Within MEAM (force field), Pt3Cu2 (No. 166) is found to have a shear modulus (Hill average) of 55.36 GPa, a Young's modulus (Hill average) of 152.7 GPa, an elastic constant C11 of 339.7 GPa, an elastic constant C12 of 193.0 GPa, an elastic constant C13 of 161.4 GPa and an elastic constant C33 of 234.6 GPa.
CaZnBr2 (No. 166) was studied in PBEsol, where its bulk modulus equals 8 GPa.